DFT results

PET-OMat-S (machine-learned potential) gives AlFe₃Ge₂ (P4/mmm) a V/N of 11.9 Å^3/atom.
SevenNet-0 (machine-learned potential) gives NbTaGa (P63/mmc) a formation energy of -0.23 eV per atom.
r2SCAN+D3(BJ) gives GeSeS (P2₁/c) ((2,2) superlattice) a formation energy of -0.37 eV per atom.
DFT-PBEsol gives AgRu₄MoTi₂ (P4/mmm) a V/N of 14.5 Å^3/atom.